Calculated properties

- gaseous AlF(NH2)2, name: diamidofluoroaluminium: G0W0@ωB97X-D3(BJ)//ωB97X-D3(BJ) (remark: not checked against measurements) binding energy of occupied level 2 (counted from the highest, with levels of like energy grouped) 10.6 eV, binding energy of occupied level 3 (counted from the highest, with levels of like energy grouped) 13.8 eV, binding energy of occupied level 4 (counted from the highest, with levels of like energy grouped) 14.7 eV, binding energy of occupied level 5 (counted from the highest, with levels of like energy grouped) 14.8 eV, binding energy of occupied level 6 (counted from the highest, with levels of like energy grouped) 16.5 eV, binding energy of occupied level 7 (counted from the highest, with levels of like energy grouped) 16.7 eV
- a-Y2Si2O7, reaction Si-O + HF → Si-F + H-O of one molecule with one Si-O bond, for one representative 1.67 Å Si–O bond, attacked Si coordinated by 4 O, leaving O by 2 Si, Si–O–Si angle 123°: r2SCAN on r2SCAN+rVV10 geometries (remark: the same calculation in r2SCAN+rVV10 missed its lab check on reaction energies; a learned potential made the glass; other bonds change too; the search is unsure in glasses with a metal) reaction energy (from the free gas and the empty glass, negative if favourable) 0.35 eV
- ordered Hf0.5Zr0.5O2 (Cmmm), manganese interstitial defect (Mn_i): r2SCAN with HSE06 band edges (remark: a lower state may be missing; less sure for a partly filled d or f shell; the host's gap may be too narrow) transition level above valence band (+3/+2) 2.84 eV, transition level below conduction band (+3/+2) 2.46 eV, transition level above valence band (+2/+1) 3.79 eV, transition level below conduction band (+2/+1) 1.50 eV, transition level above valence band (+1/-3) 4.68 eV, transition level below conduction band (+1/-3) 0.62 eV
- cubic diamond (C), beryllium–oxygen complex (Be_C–O_C), M_tot = 0 μ_B at q = 0, M_tot = 1 μ_B at q = -1: DD-r2SCAN (remark: such values missed their lab check) emission width at 0 K (hole capture at charge -1) 0.33 eV